DFT results

the reaction MoO(PhEt)* → Mo(PhEt)* + O* on Mo(110), PhEt: ethylbenzene / harmonic transition-state theory on rev-vdW-DF2 (remark: this method missed its lab check on barriers; the saddle has no imaginary mode on a rigid slab) / log10(k_f/s⁻¹) at 200 °C 4.4 / log10(k_f/s⁻¹) at 300 °C 5.9 / log10(k_f/s⁻¹) at 400 °C 6.9 / log10 of the reverse rate coefficient in s⁻¹ per surface site at 300 °C, for unit coverages of the reacting species 4.6
reaction Si2H6* → SiH3SiH2* + H* on Ni/Si-terminated NiSi(111) precovered with 1.9 acac per nm², 1.54 nm² cell, acac: acetylacetonate / harmonic transition-state theory on r²SCAN+rVV10//rev-vdW-DF2 (remark: the same calculation in rev-vdW-DF2 missed its lab check on clean surfaces' barriers; getting through the layer probably has a higher barrier; no saddle, as the path falls straight to the products) / log10(k_f/s⁻¹) at 200 °C 11.1 / log10(k_f/s⁻¹) at 300 °C 11.0 / log10(k_f/s⁻¹) at 400 °C 11.0 / log10 of the reverse rate coefficient in s⁻¹ per surface site at 300 °C, for unit coverages of the reacting species 1.6 / log10 of the unblocked reaction probability per gas-surface encounter at 300 °C (no blocking by the layer) -0.6
NH_ads → H_ads + N_ads on Al₃Ta(110), Al-terminated / harmonic transition-state theory on rev-vdW-DF2 (remark: this method missed its lab check on barriers) / log10(k_f/s⁻¹) at 200 °C -2.8 / log10(k_f/s⁻¹) at 300 °C 0.1 / log10(k_f/s⁻¹) at 400 °C 2.1 / log10 of the reverse rate coefficient in s⁻¹ per surface site at 300 °C, for unit coverages of the reacting species 7.4
reaction Hf(N(CH3)2)N* → Hf(N(CH3)2)* + N* on Hf/N-terminated HfN(100) / harmonic transition-state theory on r²SCAN+rVV10//rev-vdW-DF2 (remark: the same calculation in rev-vdW-DF2 missed its lab check on barriers; the program warned about an electronic state; the saddle has no imaginary mode on a rigid slab) / log10(k_f/s⁻¹) at 200 °C -16.6 / log10(k_f/s⁻¹) at 300 °C -11.5 / log10(k_f/s⁻¹) at 400 °C -7.9 / log10 of the reverse rate coefficient in s⁻¹ per surface site at 300 °C, for unit coverages of the reacting species 11.8
reaction Ru(CH3C(CH)CHC(CH2)CH3)(EtCp)* → Ru(EtCp)* + CH3C(CH)CHC(CH2)CH3* on Ru(10-15) / harmonic transition-state theory on optB88-vdW//rev-vdW-DF2 (remark: the same calculation in rev-vdW-DF2 missed its lab check on barriers; no saddle, as the path falls straight to the products) / log10(k_f/s⁻¹) at 200 °C 0.8 / log10(k_f/s⁻¹) at 300 °C 2.8 / log10(k_f/s⁻¹) at 400 °C 4.3 / log10 of the reverse rate coefficient in s⁻¹ per surface site at 300 °C, for unit coverages of the reacting species -1.2
the reaction Al(CH3)2(Cp)* → Al(CH3)(Cp)* + CH3* on Al/Rh-terminated RhAl(110) / harmonic transition-state theory on r²SCAN+rVV10//rev-vdW-DF2 (remark: the same calculation in rev-vdW-DF2 missed its lab check on barriers) / log10(k_f/s⁻¹) at 200 °C 11.8 / log10(k_f/s⁻¹) at 300 °C 12.0 / log10(k_f/s⁻¹) at 400 °C 12.1 / log10 of the reverse rate coefficient in s⁻¹ per surface site at 300 °C, for unit coverages of the reacting species 9.1 / log10 of the reactive sticking probability at 300 °C 0.0
elementary step *SiClN(CH₃)₂ → *SiN(CH₃)₂ + *Cl on tetragonal-phase MoSi₂(110) with mixed Mo/Si termination / harmonic transition-state theory on r²SCAN+rVV10//rev-vdW-DF2 (remark: the same calculation in rev-vdW-DF2 missed its lab check on barriers) / log10(k_f/s⁻¹) at 200 °C 8.2 / log10(k_f/s⁻¹) at 300 °C 9.2 / log10(k_f/s⁻¹) at 400 °C 9.9 / log10 of the reverse rate coefficient in s⁻¹ per surface site at 300 °C, for unit coverages of the reacting species 9.5
the reaction CH3CC* → CH2CC* + H* on Al/Co-terminated CoAl(110) / harmonic transition-state theory on optB88-vdW//rev-vdW-DF2 (remark: the same calculation in rev-vdW-DF2 missed its lab check on barriers) / log10(k_f/s⁻¹) at 200 °C 2.7 / log10(k_f/s⁻¹) at 300 °C 4.4 / log10(k_f/s⁻¹) at 400 °C 5.5 / log10 of the reverse rate coefficient in s⁻¹ per surface site at 300 °C, for unit coverages of the reacting species 4.7
conversion of adsorbed AlH₃F and adsorbed RuF₄ into adsorbed RuHF₄ and adsorbed AlH₂F on Al-terminated RuAl(100) / harmonic transition-state theory on RPBE//rev-vdW-DF2 (remark: the barrier may be too low, as DFT didn't follow the whole path) / log10(k_f/s⁻¹) at 200 °C, per site at unit coverages -6.3 / log10(k_f/s⁻¹) at 300 °C, per site at unit coverages -2.8 / log10(k_f/s⁻¹) at 400 °C, per site at unit coverages -0.4 / log10 of the reverse rate coefficient in s⁻¹ per surface site at 300 °C, for unit coverages of the reacting species 3.5
cleavage of hydrogen from surface-bound CHNH₂, with CNH₂ and H both staying adsorbed, on Mo₃Si(110) terminated by silicon / harmonic transition-state theory on rev-vdW-DF2 (remark: this method missed its lab check on barriers) / log10(k_f/s⁻¹) at 200 °C 4.1 / log10(k_f/s⁻¹) at 300 °C 5.8 / log10(k_f/s⁻¹) at 400 °C 6.9 / log10 of the reverse rate coefficient in s⁻¹ per surface site at 300 °C, for unit coverages of the reacting species 9.8
loss of one H atom from adsorbed CH₃CNCH to the Al/Ir-terminated IrAl(110) surface, leaving CH₂CNCH* and H* / harmonic transition-state theory on rev-vdW-DF2 (remark: this method missed its lab check on barriers) / log10(k_f/s⁻¹) at 200 °C 1.9 / log10(k_f/s⁻¹) at 300 °C 3.7 / log10(k_f/s⁻¹) at 400 °C 5.0 / log10 of the reverse rate coefficient in s⁻¹ per surface site at 300 °C, for unit coverages of the reacting species 5.0
reaction RhCl3* + Si* → RhCl2* + SiCl* on Si-terminated MnP-type RhSi(011) (axes b < a < c) / harmonic transition-state theory on rev-vdW-DF2 (remark: this method missed its lab check on barriers; the saddle has no imaginary mode on a rigid slab; the barrier may be too low, as DFT didn't follow the whole path) / log10(k_f/s⁻¹) at 200 °C, per site at unit coverages 10.5 / log10(k_f/s⁻¹) at 300 °C, per site at unit coverages 10.9 / log10(k_f/s⁻¹) at 400 °C, per site at unit coverages 11.2 / log10 of the reverse rate coefficient in s⁻¹ per surface site at 300 °C, for unit coverages of the reacting species 6.0
the reaction CH3CH2OH* + I* → CH3CH2O* + HI* on Cu(111) / harmonic transition-state theory on r²SCAN+rVV10//rev-vdW-DF2 (remark: the same calculation in rev-vdW-DF2 missed its lab check on barriers; only an estimate, as no saddle converged) / log10(k_f/s⁻¹) at 200 °C, per site at unit coverages -4.0 / log10(k_f/s⁻¹) at 300 °C, per site at unit coverages -1.1 / log10(k_f/s⁻¹) at 400 °C, per site at unit coverages 1.0 / log10 of the reverse rate coefficient in s⁻¹ per surface site at 300 °C, for unit coverages of the reacting species 11.4
step H₂O* + Cl* → HCl* + OH* on the Al-terminated γ-TiAl(110) surface / harmonic transition-state theory on r²SCAN+rVV10//rev-vdW-DF2 (remark: the same calculation in rev-vdW-DF2 missed its lab check on barriers; a lower minimum lies just before the saddle; the slab's lower magnetic state isn't used) / log10(k_f/s⁻¹) at 200 °C, per site at unit coverages 6.1 / log10(k_f/s⁻¹) at 300 °C, per site at unit coverages 7.0 / log10(k_f/s⁻¹) at 400 °C, per site at unit coverages 7.6
dissociation of adsorbed SiCl₂F into SiCl₂* and F* on Si-terminated C54 TiSi₂(111) / harmonic transition-state theory on optB88-vdW//rev-vdW-DF2 (remark: the same calculation in rev-vdW-DF2 missed its lab check on barriers) / log10(k_f/s⁻¹) at 200 °C 7.8 / log10(k_f/s⁻¹) at 300 °C 8.7 / log10(k_f/s⁻¹) at 400 °C 9.3 / log10 of the reverse rate coefficient in s⁻¹ per surface site at 300 °C, for unit coverages of the reacting species 11.2
reaction AlH(N(CH3)2)* → Al(N(CH3)2)* + H* on Al-terminated Al3Ti(110) / harmonic transition-state theory on optB88-vdW//rev-vdW-DF2 (remark: the same calculation in rev-vdW-DF2 missed its lab check on barriers) / log10(k_f/s⁻¹) at 200 °C 4.7 / log10(k_f/s⁻¹) at 300 °C 6.1 / log10(k_f/s⁻¹) at 400 °C 7.1 / log10 of the reverse rate coefficient in s⁻¹ per surface site at 300 °C, for unit coverages of the reacting species 11.2